Simulation summary

| Crystal | Space group | System | Method | Remark | Result |
|---|---|---|---|---|---|
| InGa₂PAs₂ | I4̄m2, #119 | (100)-oriented surface, 4.0 Å film | PBEsol | - | ionisation energy 5.0 eV |
| Cd₅HgZn₂Se₈ | P3m1, #156 | substitutional Sb impurity at the Cd site (site 5 of 5), 6.67% Sb | PBE+D3 | doubtful | net spin magnetisation per cell 0.335 μ_B; highest spin moment of any atom 0.217 μ_B |